DFT results

reaction AlH(Me-amd)* → Al(Me-amd)* + H* on Al/Ir-terminated IrAl(110), Me-amd: N,N'-dimethylacetamidinate by r2SCAN+rVV10//rev-vdW-DF2 (remark: the same calculation in rev-vdW-DF2 missed its lab check; a bond is so stretched that an adsorbate may be little more than its pieces) -> activation barrier from the adsorbed reactant 0.22 eV
the reaction BH2OH* → BHOH* + H* on W(110) by RPBE//rev-vdW-DF2 -> activation barrier from the adsorbed reactant 0.17 eV, energy of the transition state relative to the gas-phase reactant -1.49 eV
the reaction NbCp2* → Nb(cyclo[CCHCHCHCH])(Cp)* + H* on Si-terminated NbSi2(10-12) by RPBE//rev-vdW-DF2 -> activation barrier from the adsorbed reactant 0.14 eV
the reaction Cu(P(CH3)3)(acac)* → Cu(P(CH3)3)* + acac* on Cu(111), acac: acetylacetonate by rev-vdW-DF2 (remark: this method missed its lab check) -> activation barrier from the adsorbed reactant 0.37 eV, energy of the transition state relative to the gas-phase reactant -1.43 eV
dissociation of adsorbed COOH into adsorbed CO₂ and an adsorbed H atom on Si-terminated IrSi(011) (axes b < a < c) by RPBE//rev-vdW-DF2 -> activation barrier from the adsorbed reactant 0.79 eV
loss of one H atom from adsorbed HCOOH to the Ru(0001) surface, leaving COOH* and H*, at a CO precoverage of 9.8 per nm², surface cell area 1.02 nm² by optB88-vdW//rev-vdW-DF2 (remark: the same calculation in rev-vdW-DF2 missed its lab check on clean surfaces' barriers) -> activation barrier from the adsorbed reactant 1.17 eV, reverse activation barrier from the separately adsorbed products 1.08 eV, energy of the transition state less that on the clean surface, both relative to the gas 0.42 eV
CHCHN* → C₂H₂* + N* on the Si-terminated NiSi₂(111) surface by RPBE//rev-vdW-DF2 (remark: the surface itself rearranges) -> activation barrier from the adsorbed reactant 1.93 eV
surface reaction cyclo[CH₂CH₂CH₂CH₂CHCH](ads) → cyclo[CH₂CH₂CH₂CHCHCH](ads) + H(ads) on Ir(211) by optB88-vdW//rev-vdW-DF2 (remark: the same calculation in rev-vdW-DF2 missed its lab check) -> activation barrier from the adsorbed reactant 0.23 eV, energy of the transition state relative to the gas-phase reactant -1.81 eV